First-principles data

CdZnW2O8 (P2, no. 3)
functional: PET-OMat-S (machine-learned potential)
lowest q = 0 optical phonon frequency ν_opt (minus sign if imaginary): 81.35 1/cm

SiZrO4 (P2_1/c, no. 14), at 3 GPa
functional: DFT (PBEsol)
crystallographic density Dx: 5.111 g cm⁻³
mean NN distance: 1.823 Å
shortest Zr nearest-neighbor distance: 2.027 Å
expt.: SiZrO4 (zircon, I41/amd) at ambient pressure: density 4.7 g/cm³ (mineral)

HfNiGe2Si2 (F222, no. 22)
functional: DFT-LDA
mean atomic volume: 14.9 Å³/atom

YAl7N8 (P4/mmm, no. 123)
functional: DFT (PBEsol)
crystallographic density Dx: 4.347 g cm⁻³
mean NN distance: 1.975 Å
lattice constant a: 3.013 Å
c: 16.40 Å
⟨dNN⟩ (Al site, 6-fold coordination): 2.090 Å